Crystal  Space group  System  Functional  Result
Rb4Mg3Hg3Te8  I222  -  r2SCAN+rVV10  energy above competing phases 17 meV/atom
Ba3LaV2Mo2O12  Pn-3m  wavelength: 555, thickness: 200  r2SCAN  redness a* 39; yellowness b* -13; chroma C* 41; share of sunlight that a flat surface absorbs 59 %; transmittance of daylight through a film 200 nm thick 27 %
RbKCdSn  Pmmn  (031) surface  r2SCAN  surface energy 0.35 J/m²
Sc4CN3  Pm-3m  -  r2SCAN  net magnetic moment 0.00 μB per atom
Er4Pt3Ga  Pmm2  -  r2SCAN with the coupling to phonons  Sommerfeld coefficient γ in r2SCAN 15.30 mJ/(mol K²)
Ca2GeS4  Pnma  -  r2SCAN+rVV10  electrons' distance to the next band at their edge 0.11 eV; holes' least distance to the next band, among the states near their edge 0.00 eV; hole mass in the lightest direction 1.01 mₑ; hole mass in the heaviest direction 4.59 mₑ; distance from the holes' edge to the other spin's 0.00 eV; holes' distance to the next band at their edge 0.01 eV
Ti2Nb2C3N  R-3m  spin-orbit: if heavy  isotropic Eliashberg theory in r2SCAN  superconducting temperature by isotropic Eliashberg theory 8.6 K
Ru2HfSi  Fm-3m  -  r2SCAN  density 11.69 g/cm³; energy above competing phases -82 meV/atom; cohesive energy 6.75 eV/atom
Mg2SeS  I-42d  temperature: 300  Boltzmann equation in the hybrid HSE06  mean lattice thermal conductivity at 300 K by the Boltzmann equation in HSE06 13.81 W/(m K); lattice thermal conductivity in HSE06 at 300 K in the worst direction 13.6 W/(m K); ratio of the best direction's lattice thermal conductivity to the worst's at 300 K by the Boltzmann equation in HSE06 1.02; mean width of the phonons, as a share of their frequency, at 300 K by the Boltzmann equation in HSE06 0.74 %; share of the lattice thermal conductivity that is tunnelling between modes at 300 K by the Boltzmann equation in HSE06 1.34 %
Sc2N  R-3m  -  anisotropic Eliashberg theory in r2SCAN  superconducting temperature by anisotropic Eliashberg theory in r2SCAN, with any correction for spin-orbit coupling 0.6 K
CdAlSiAs3(2-1-14) slab  P31  -  r2SCAN  surface energy 0.65 J/m²
Sc3In5O12  R-3  temperature: 300, mass of: Sc, mass: 114.8  Boltzmann equation in r2SCAN, with Sc's mass set to 114.8  share of the lattice thermal conductivity that is tunnelling between modes at 300 K by the Boltzmann equation in r2SCAN, with one element's mass changed 9.36 %; share of the heat-carrying phonons' scattering that is by four-phonon collisions at 300 K by the Boltzmann equation in r2SCAN, with one element's mass changed 3.0 %; free path beyond which half of the heat is carried at 300 K by the Boltzmann equation in r2SCAN, with one element's mass changed 118.1 nm; lattice thermal conductivity along a at 300 K by the Boltzmann equation in r2SCAN, with one element's mass changed 11.10 W/(m K); lattice thermal conductivity along b at 300 K by the Boltzmann equation in r2SCAN, with one element's mass changed 11.10 W/(m K); lattice thermal conductivity along c at 300 K by the Boltzmann equation in r2SCAN, with one element's mass changed 11.40 W/(m K)